Calculated properties

Calculations on Pt3In3Ge4 in Im-3m with r2SCAN yield an atomic volume of 19 Å3/atom. With r2SCAN+rVV10, we obtain for K2Sc6Te9 in P-31m an enthalpy of formation of -1.4 eV per atom. Calculations on PbAs2O6 in C2/c with r2SCAN yield a net magnetic moment μ of 0.0 μ_B/atom. With r2SCAN+rVV10, we obtain for As7I3 in P-3 a net magnetic moment μ of 0.0 μ_B/atom.